First-principles data

We ran optB86b-vdW on r2SCAN geometries on Nb diffusion by exchange with a vacancy in trimolybdenum silicide (Mo3Si) (Pm-3n) (replacing molybdenum, with a molybdenum-site vacancy as its partner) (remark: not checked against measurements; activation energies built on it missed their lab check) and found that its migration energy along [100] is 3.17 eV, its upper bound on the migration barrier for three-dimensional diffusion is 3.29 eV and its highest saddle-point energy for solute jumps, relative to the most stable solute–vacancy pair is 0.70 eV. When Ca on Al's site next to interstitial H in α-Al2O3 (R-3c) (charge +2, spin 1, about C1 symmetry, nucleus: O with 3 Al at 1.86 to 1.94 Å and 1 Ca at 2.15 Å, 2.15 Å from the atom with the most spin) is calculated with HSE, the a_iso(¹⁷O) is -32.7 MHz, the anisotropic ¹⁷O hyperfine coupling constant b (A∥ = a + 2b) is -32.8 MHz, the ¹⁷O NQCC is -6.04 MHz, the EFG asymmetry parameter η is 0.28, the net unpaired spin inside the atomic Voronoi polyhedron is 0.391 electrons and the N_s↑ − N_s↓ in the atom's PAW sphere is 0.011 electrons. We ran PBE0-D3(BJ)/SMD//B3LYP-D4 on the reaction SiF3-OHf(OH)3 + H2O (aqueous Si–O cleavage, Hf silicate cluster model) (associative reaction in pure water with 3 more waters included explicitly) (remark: this method missed its lab check; in ωB97M-V/SMD it lies below a neighboring minimum, so is no barrier from that side; includes the metal's uptake of water; the metal may hold too few waters; forms with a further bridge, which can be much lower, were left out) and found that its G_rel of the 4th TS (H transfer, 25 °C, zero at separated reactants) is -12.7 kJ mol⁻¹. We ran LDA on r2SCAN+rVV10 geometries on t-Hf0.5Zr0.5O2(100) (space group P42/nmc) between N-terminated TiN(111) electrodes in short circuit (8 cation planes thick, ordered alloy, clamped to the polar phase's lattice, pseudocubic indices, fourfold axis in the plane along the polar phase's long axis, rock-salt TiN strained to fit the film, abrupt single-domain model) (remark: not checked against measurements; the film didn't stay uniform, so its phase and any polarization are only the starting ones; an electrode reconstructed; an electrode reconstructed in the reference capacitor) and found that its excess energy over the otherwise identical capacitor with a polar film is 93 meV per formula unit. When Li at an interstitial site in orthorhombic antimony(III) selenide is calculated with r2SCAN+rVV10 (remark: this charge state isn't settled), the nearest-neighbour Li–Se distance, charge state -1 is 2.44 Å. We ran harmonic transition-state theory on r2SCAN+rVV10//rev-vdW-DF2 on B–I bond scission of BI* to B* + I* over Mo(111) (remark: the same calculation in rev-vdW-DF2 missed its lab check on barriers; no saddle, as the path falls straight to the products; a reactant or product has no intact minimum) and found that its log10 of the reverse rate constant in s⁻¹ at 300 °C, per site at unit coverages is -41.6. When the Sr–H complex (Sr_La–H_i) in hexagonal lanthanum(III) oxide (P-3m1) (charge state 0) is calculated with r²SCAN (remark: such values missed their lab check, which had only other elements), the initial-state La 3d core-level binding energy shift relative to the pristine crystal for an atom 3.2 Å from the defect center is 0.12 eV, the initial-state La 3d core-level binding energy shift relative to the pristine crystal for an atom 3.3 Å from the defect center is -0.09 eV, the initial-state La 3d core-level binding energy shift relative to the pristine crystal for an atom 3.4 Å from the defect center is 0.01 eV, the initial-state La 3d core-level binding energy shift relative to the pristine crystal for an atom 3.5 Å from the defect center is 0.07 eV, the initial-state La 3d core-level binding energy shift relative to the pristine crystal for an atom 3.8 Å from the defect center is 0.12 eV and the initial-state La 3d core-level binding energy shift relative to the pristine crystal for an atom 4.6 Å from the defect center is 0.08 eV. We ran r2SCAN+rVV10 with HSE06 band edges on Ru on Sb's site in BiSbTe3 (P2/m) (an ordered alloy, in the growth that favours it most, with chemical potentials relative to the elements of -0.92 eV for Ru and -0.09 eV for Sb) (remark: an unsure finite-size correction; not checked against measurements) and found that its E_form at the VBM (q = 0) is 1.74 eV, its E_form at the VBM (q = -1) is 1.90 eV and its energy of defect formation with the Fermi level at the gap centre is 1.59 eV. When an ordered monolayer of the alkyne C10H18 (Si-H* + R-C≡CH → Si-CH=CHR*, R = octyl) on H–Si(110) (one H on each surface Si) (3.19 molecules per square nanometre, with 2 in the computational cell) is calculated with rev-vdW-DF2 (remark: this kind of calculation missed its lab check; such changes were mostly too negative), the work function shift ΔΦ on coating (vacuum-level step, excluding band bending) is -0.76 eV. We ran r2SCAN+rVV10 on the reaction Ge-Se + NH3 → Ge-NH2 + H-Se of one molecule with one Ge-Se bond in amorphous GeSe2 (at one 2.4 Å bond picked as typical, with the attacked Ge bonded to 4 Se, and the leaving Se to 2 Ge at an angle of 101° to the bond) (remark: this method missed its lab check on reaction energies; a learned potential made the glass) and found that its Gibbs free energy of reaction at 25 °C with each gas at 1 bar is 1.31 eV, its Gibbs free energy of reaction at 400 °C with each gas at 1 bar is 1.86 eV and its Gibbs free energy of reaction at 900 °C with each gas at 1 bar is 2.53 eV. When an O atom (bonded to 4 In at 2.18 to 2.20 Å) in non-crystalline In2O3 (pristine, quenched model 6) is calculated with r²SCAN (remark: such values missed their lab check; a learned potential made the glass), the electric quadrupole coupling constant C_Q of the O-17 nucleus is 3.47 MHz and the EFG asymmetry parameter η is 0.18. When an extra Ir atom in amorphous MgSiO3 (charge +2, mean over cells' lowest sites) is calculated with r²SCAN (remark: a learned potential made the glass), the Bader partial charge of iridium is 0.91 e and the total spin moment of the cell is 1 Bohr magnetons. We ran one-shot HSE06 on r2SCAN+rVV10 orbitals and geometries on an unsupported 6-cation-layer HfO2 (100) slab cleaved from the antipolar Pbca phase (indexed with a = 10.0 Å, b = 5.2 Å, c = 5.0 Å, 1 × (O → 2 Cl) per 26 Å² surface cell on each side) (remark: not checked against measurements; the bare film is only metastable) and found that its reaction energy relative to the bare film per O replaced by 2 Cl, consuming HCl and releasing H2O (negative if favorable) is -1.269 eV and its change in ionization potential relative to the bare film (from the bulk VBM, averaged over both surfaces) is 1.06 eV. When Sn at the fcc Rh Σ7 (321)[-111] symmetric tilt GB (one solute per 0.81 nm² of boundary area) is calculated with GGA-PBEsol (remark: only its sign in r2SCAN was checked against measurements), the Rice-Wang change in work of separation per solute atom, solute at its most stable site on either fracture surface (negative if embrittling) is -1.69 eV. We ran GGA-PBEsol on O solute diffusion along the fcc-Ir Σ7 (321)/[-111] symmetric tilt GB (remark: the same calculation in r2SCAN missed its lab check) and found that its interstitial O migration energy along [-111] is 0.72 eV and its interstitial O migration energy along [1-45] is 1.27 eV. We ran HSE on a Si vacancy with added 3 H near the interface of SiO2 on the polar faces of 4H-SiC (in the 4H-SiC, 0.7 Å away from interface 1 with SiO2, Si face (0001)) (remark: one site in one model; not checked against measurements) and found that its binding energy (positive if bound) relative to 3 free H atoms (Fermi level at the CBM of 4H-SiC) is 10.93 eV.